Simulation summary

gas-phase dissociation LaCl3(NCMe) → LaCl2(NCMe) + Cl, NCMe: acetonitrile / B2GP-PLYP-D3(BJ)//ωB97X-D3(BJ) (remark: not checked against measurements) / bond dissociation energy at 0 K 5.17 eV
the gas-phase dissociation ReOF → ReF + O / PBE0-D3(BJ)//ωB97X-D3(BJ) (remark: not checked against measurements; a ground state's spin is unsure) / bond dissociation energy at 0 K 6.62 eV
gas-phase dissociation Htriaz → triaz + H, parent molecule: 1,3-diisopropyltriazene, triaz: the neutral radical of the 1,3-diisopropyltriazenido ligand / PBE0-D3(BJ)//ωB97X-D3(BJ) (remark: not checked against measurements) / bond dissociation energy at 0 K 3.70 eV
gas-phase dissociation Ge(OH)(acac) → Ge(OH) + acac, acac: acetylacetonato / B2GP-PLYP-D3(BJ)//ωB97X-D3(BJ) (remark: not checked against measurements) / bond dissociation energy at 0 K 4.21 eV
bond scission in a free ZrF₄(C₂H₄) molecule to form ZrF₄ and C₂H₄ / B2GP-PLYP-D3(BJ)//ωB97X-D3(BJ) (remark: not checked against measurements) / bond dissociation energy at 0 K 0.35 eV
Cl atom loss from gaseous ZrOCl to form ZrO / CCSD(T)//ωB97X-D3(BJ) (remark: not checked against measurements; some of this molecule's thresholds have a large triples correction; a ground state's spin is unsure) / bond dissociation energy at 0 K 4.73 eV
F atom loss from gaseous RhOF₂ to form RhOF / CCSD(T)//ωB97X-D3(BJ) (remark: not checked against measurements; some of this molecule's thresholds have a large triples correction) / bond dissociation energy at 0 K 3.46 eV
gas-phase dissociation GeMe3(OMe) → GeMe2(OMe) + CH3 / PBE0-D3(BJ)//ωB97X-D3(BJ) (remark: not checked against measurements) / bond dissociation energy at 0 K 3.31 eV
the gas-phase dissociation SnCl3(NMe2) → SnCl3 + NMe2 / B2GP-PLYP-D3(BJ)//ωB97X-D3(BJ) (remark: not checked against measurements) / bond dissociation energy at 0 K 2.53 eV
the gas-phase dissociation GeBrI2 → GeBrI + I / PBE0-D3(BJ)//ωB97X-D3(BJ) (remark: not checked against measurements) / bond dissociation energy at 0 K 1.13 eV
gas-phase dissociation NbMe4 → NbMe3 + CH3 / r2SCAN-D4//ωB97X-D3(BJ) (remark: not checked against measurements) / bond dissociation energy at 0 K 2.73 eV
gas-phase dissociation Si(NH2)(OMe)2 → Si(OMe)2 + NH2 / B2GP-PLYP-D3(BJ)//ωB97X-D3(BJ) (remark: not checked against measurements) / bond dissociation energy at 0 K 2.44 eV